r2SCAN predicts that KNi2Si2 (space group I4/mmm, no. 139) has a shear modulus of 20 GPa and a Young's modulus of 50 GPa.
r2SCAN+rVV10 predicts that Cs2MgSnSe4 (space group I-42m) has a shear modulus of 13 GPa and a Young's modulus of 33 GPa.
r2SCAN+D4 predicts that Lu2Te3 (space group C2/m, no. 12) has a shear modulus of 18 GPa and a Young's modulus of 45 GPa.
r2SCAN gives Sc2HfC3 (space group Immm, no. 71) a shear modulus of 114 GPa and a Young's modulus of 284 GPa.
r2SCAN predicts that TaCoGe (space group F-43m, no. 216) has a shear modulus of 115 GPa and a Young's modulus of 291 GPa.
PBEsol gives Ba3Ga3VSi2O14 (space group P321, no. 150) a shear modulus of 46 GPa and a Young's modulus of 120 GPa.
r2SCAN gives W5Ge3 (space group I4/mcm, no. 140) a shear modulus of 97 GPa and a Young's modulus of 259 GPa.
r2SCAN gives LiCo2Ni (space group Immm, no. 71) a shear modulus of 49 GPa and a Young's modulus of 128 GPa.
r2SCAN gives Gd2Fe2I (space group P63/mmc, no. 194) a shear modulus of 20 GPa and a Young's modulus of 50 GPa.
r2SCAN+rVV10 gives Mn3VS4 (space group R-3m, no. 166) a shear modulus of 51 GPa and a Young's modulus of 129 GPa.
r2SCAN+rVV10 gives NaCa4AlSn3Te4O24 (space group P312, no. 149) a shear modulus of 57 GPa and a Young's modulus of 147 GPa.
PBEsol gives Ni3Si2 (space group Pnma) a shear modulus of 85 GPa and a Young's modulus of 223 GPa. Measurements on Ni3Si2 (Cmc21) find a Young's modulus of 166.77 GPa.
r2SCAN+rVV10 gives NaLi13Cu7Sn7 (space group R3m, no. 160) a shear modulus of 30 GPa and a Young's modulus of 76 GPa.
r2SCAN gives Be3(PO4)2 (space group R3, no. 146) a shear modulus of 78 GPa and a Young's modulus of 191 GPa.
r2SCAN gives SnV11S16 (space group P2/m, no. 10) a shear modulus of 52 GPa and a Young's modulus of 126 GPa.
r2SCAN predicts that Li14Zn12N13 (space group P1) has a shear modulus of 91 GPa and a Young's modulus of 218 GPa.
r2SCAN+rVV10 gives Cs3Ca2F7 (space group I4/mmm) a shear modulus of 20 GPa and a Young's modulus of 53 GPa.
r2SCAN+U predicts that Ni(NO3)2 (space group Pa-3, no. 205) has a shear modulus of 19 GPa and a Young's modulus of 50 GPa.
r2SCAN gives Co12Zn4N3 (space group Im-3m, no. 229) a shear modulus of 103 GPa and a Young's modulus of 266 GPa.
r2SCAN+U predicts that La2CrO6 (space group C2/c, no. 15) has a shear modulus of 37 GPa and a Young's modulus of 100 GPa.
r2SCAN+U gives TiVO3 (space group R-3, no. 148) a shear modulus of 89 GPa and a Young's modulus of 231 GPa.
r2SCAN predicts that CoInGa2(BO3)4 (space group R-3) has a shear modulus of 111 GPa and a Young's modulus of 284 GPa.
r2SCAN+rVV10 gives SbB3O6 (space group P212121, no. 19) a shear modulus of 18 GPa and a Young's modulus of 41 GPa.
r2SCAN predicts that Co2CuTe (space group P4mm, no. 99) has a shear modulus of 23 GPa and a Young's modulus of 55 GPa.
r2SCAN gives CrNb4V2SiO20 (space group P2, no. 3) a shear modulus of 49 GPa and a Young's modulus of 110 GPa.
r2SCAN predicts that Al2W3N6 (space group Cmcm, no. 63) has a shear modulus of 113 GPa and a Young's modulus of 292 GPa.
r2SCAN predicts that Ni20Ga3B6 (space group Fm-3m, no. 225) has a shear modulus of 89 GPa and a Young's modulus of 238 GPa.
r2SCAN+rVV10 predicts that Ge2W8Se13S16 (space group P-1, no. 2) has a shear modulus of 17 GPa and a Young's modulus of 44 GPa.
r2SCAN gives Mo2Pd (space group P21/m, no. 11) a shear modulus of 81 GPa and a Young's modulus of 219 GPa.
r2SCAN gives Pt6Pb2Si (space group P-62m, no. 189) a shear modulus of 17 GPa and a Young's modulus of 48 GPa.
r2SCAN predicts that Zr3NiPt2In2Sb (space group Imm2, no. 44) has a shear modulus of 54 GPa and a Young's modulus of 143 GPa.
r2SCAN predicts that Y4N2Te3 (space group Pnnm) has a shear modulus of 37 GPa and a Young's modulus of 92 GPa.